DFT results

crystal & space group & system & functional & remark & result \\
\hline
the reaction Ni(Me-amd)2(g) + 2/3 Si3H8(g) → NiSi2(s) + 2 CH3NC(CH3)NCH2(g) + 11/3 H2(g) & - & Me-amd: N,N'-dimethylacetamidinate & r2SCAN+rVV10//rev-vdW-DF2 & this method missed its lab check, putting depositions too far uphill & ZPE-uncorrected reaction energy (electronic energies only) 0.59 eV; Gibbs free energy of reaction at 200 °C and 1 bar partial pressure of each gas -2.10 eV; Gibbs free energy of reaction at 300 °C and 1 bar partial pressure of each gas -2.57 eV; Gibbs free energy of reaction at 400 °C and 1 bar partial pressure of each gas -3.05 eV \\
bixbyite In$_{2}$O$_{3}$ & - & calcium-vacancy pair (Ca$_{\mathrm{In}}$–V$_{\mathrm{In}}$), most stable configuration on the diffusion path & hybrid DFT (HSE06) & the pair may not be bound; a rival form or path lies close; not checked against measurements & relaxation volume for q = -4, E$_{F}$ at the VBM 17.9 Å3; charge-state -4 relaxation volume, Fermi level pinned to the conduction band edge -5.8 Å3 \\
c-BN & - & boron–nitrogen divacancy (V$_{\mathrm{B}}$–V$_{\mathrm{N}}$), charge +2, spin 1, about C3v symmetry, nucleus: N with 3 B at 1.52 to 1.53 Å, with the most spin, mean of 3 alike & r2SCAN on HSE06 geometries & - & quadrupolar coupling constant C$_{Q}$ for nitrogen-14 1.69 MHz; N↑ − N↓ in the atom's Voronoi cell 0.526 electrons \\
gas-phase ligand-exchange reaction SiH$_{3}$N(CH$_{3}$)$_{2}$ + SiH$_{2}$I$_{2}$ → SiH$_{3}$I + SiH$_{2}$IN(CH$_{3}$)$_{2}$ & - & - & r2SCAN-D4//ωB97X-D3(BJ) & not checked against measurements & ΔH of reaction at 298 K -24.8 kJ/mol \\
SiHF$_{2}$/W(110) adsorption system & - & - & optB88-vdW//rev-vdW-DF2 & the same calculation in rev-vdW-DF2 missed its lab check & reaction energy to form it from the gases HF, SiH$_{4}$ and H$_{2}$ -4.17 eV \\
Au(111) with a single Au adatom & - & - & transition-state theory on r2SCAN+rVV10 & this method missed its lab check on barriers & rate constant k$_{hop}$(25 °C) per path, easiest direction 8.7e+09 s⁻¹; rate constant k$_{hop}$(100 °C) per path, easiest direction 2.4e+10 s⁻¹ \\
interstitial-type H defect near the boundary of non-crystalline HfO$_{2}$ on non-crystalline In$_{3}$GaZn$_{2}$O$_{8}$ & - & 3.0 Å from interface 1 in a-In$_{3}$GaZn$_{2}$O$_{8}$, bonded to 1 O for q = +1 and to 1 Hf + 1 Zn for q = -1 & hybrid DFT (HSE06) & one site in one model; a metastable level; its depth differs with its charge; this method missed its lab check & trap energy E$_{T}$ − E$_{V}$ for the 0/-1 transition, with respect to the a-In$_{3}$GaZn$_{2}$O$_{8}$ valence band 1.12 eV; energy from the 0/-1 transition level up to the amorphous In$_{3}$GaZn$_{2}$O$_{8}$ CBM 1.15 eV; trap energy E$_{T}$ − E$_{V}$ for the 0/-1 transition, with respect to the a-HfO$_{2}$ valence band 1.41 eV; energy from the 0/-1 transition level up to the amorphous HfO$_{2}$ CBM 4.14 eV \\
O-terminated TiN(111) (1 ML of O on the sites of the next N layer, with H on one third of the O atoms) & - & N atom (in C8H27MoN4; bonded to H, 2 C and Mo; donating 2 H bonds to O; one of 3 alike) of reacted Mo(NMe2)4 (turned into C8H27MoN4 (with H3 from the slab, on O)), surface concentration Γ = 1.08 nm⁻² & r2SCAN on r2SCAN+rVV10 geometries & an idealized termination; other products may be lower; the hole is probably overscreened in this small cell & final-state partial charge on N from Bader analysis, including the charge of the core hole -1.23 e; extra electrons in the adsorbate's Bader volumes with the core hole relative to the ground state (overestimate of charge transfer) 0.61 \\
(0001) surface of α-quartz (SiO$_{2}$) with 9.7 geminal silanol groups per nm² & - & Ta atom (bonded to 5 Cl, and to O of the surface) of intact adsorbed TaCl5, surface concentration Γ = 0.70 nm⁻² & PBEsol ΔSCF on r2SCAN+rVV10 geometries & not checked against measurements; less sure for a transition metal in a compound & Ta 4f7/2 CLS relative to Ta coordinated to 5 Cl in an isolated TaCl$_{5}$ molecule -0.88 eV \\
InGaZnO$_{4}$ (amorphous, quench rate = 270 K/ps) & - & In atom (neighbours O at 2.02, 2.04, 2.24, 2.26 and 2.37 Å; nearest metal Ga at 2.91 Å; 2.26 Å from the defect) at an O vacancy (charge +1; the missing O was bonded to 2 In and 2 Zn; nearest metals Zn at 1.9 Å, In at 2.2 Å, In at 2.3 Å, Zn at 2.5 Å and Zn at 3.2 Å) & LAK on r2SCAN geometries & a learned potential made the glass; this form is never the stable one in HSE06 & s-like net spin within the atom's PAW radius 0.007 electrons; p-orbital spin population in the atom's PAW sphere 0.008 electrons; d-orbital spin population in the atom's PAW sphere 0.007 electrons \\
the reaction Rh(C2H4)2(acac)* → Rh(C2H4)2* + acac* on Rh(211) precovered with 11.2 B per nm² & - & 1.78 nm² cell, acac: acetylacetonate & rev-vdW-DF2 & this method missed its lab check on clean surfaces' barriers; DFT didn't follow the whole path; it binds differently on the clean surface & transition-state destabilization relative to the clean surface, both energies referenced to the gas (positive = less stable) 0.18 eV \\
K$_{3}$Hg$_{11}$ & Immm & r2SCAN-optimized geometry with lattice parameters a < b < c & r2SCAN + SOC & - & Fermi velocity averaged over the Fermi surface 5.99 ×10⁵ m/s \\
gas-phase EI fragmentation CuFCl + e⁻ → [CuCl]⁺ + F + 2e⁻ & - & - & r2SCAN-D4//ωB97X-D3(BJ) & not checked against measurements; an electronic state is unsure & 0 K thermochemical threshold energy 13.64 eV \\
gaseous InMe(OH2) & - & name: aqua(methyl)indium & ωB97M-V without VV10//ωB97X-D3(BJ) & not checked against measurements & mean static electronic polarizability volume α′ 11.6 Å3 \\
Al(CH$_{3}$)$_{3}$Cl* dissociation to Al(CH$_{3}$)$_{3}$* + Cl* on the RhAl(110) surface exposing both Al and Rh & - & - & RPBE//rev-vdW-DF2 & this method puts whole depositions too far uphill; a pose with a barely broken bond is lower & reaction energy with each species adsorbed separately -0.56 eV \\
the reaction C2H5* → C2H4* + H* on Co(0001) & - & - & rev-vdW-DF2 & - & d(C–H) at the transition state for the bond being cleaved 1.47 Å; ν$_{imag}$ of the transition state (magnitude, slab frozen) 868 cm-1; Q$_{ads}$^TS (Bader, net) -0.36 e; ZPE correction to the forward barrier -0.10 eV \\